DFT results

PBEsol on HSE06 geometries gives the model's 3 Si atoms bonded to three Si and one H in the Si in a stack of Si(001)–SiO₂ interface (remark: atoms' shifts narrowly missed their lab check; one small model of the interface; the frozen core made Si's shifts 12% too large in test molecules) a mean initial-state Si 2p binding energy shift relative to the average in the Si interior of -0.12 eV, a minimum initial-state ΔBE(Si 2p) vs. mean line in the Si interior of -0.18 eV and a maximum initial-state Si 2p core-level shift relative to the mean line inside the Si of -0.03 eV.

PBEsol on HSE06 geometries gives the model's 12 Si atoms bonded to three C and one N in the 4H-SiC in a stack of SiO₂ (nitrided) on SiC (4H polytype, (112̄0) plane) (remark: atoms' shifts narrowly missed their lab check; one small model of the interface; the frozen core made Si's shifts 12% too large in test molecules) a mean initial-state Si 2p binding-energy shift (relative to the mean line inside the 4H-SiC) of 0.21 eV, a lowest initial-state Si 2p binding-energy shift (relative to the mean line inside the 4H-SiC) of 0.10 eV and a highest initial-state Si 2p binding-energy shift (relative to the mean line inside the 4H-SiC) of 0.31 eV.

PBEsol on HSE06 geometries gives the model's 7 Si atoms bonded to three N and one O in the amorphous Si3N4 in a stack of SiO₂/Si₃N₄ (model 2) (remark: atoms' shifts narrowly missed their lab check; one small model of the interface; the frozen core made Si's shifts 12% too large in test molecules) a mean initial-state Si 2p binding energy shift relative to the average in the amorphous Si₃N₄ interior of 0.17 eV, a minimum initial-state ΔBE(Si 2p) vs. mean line in the a-Si₃N₄ interior of -0.31 eV and a highest initial-state contribution to the silicon 2p binding-energy shift relative to the mean line inside the a-Si₃N₄ of 0.81 eV.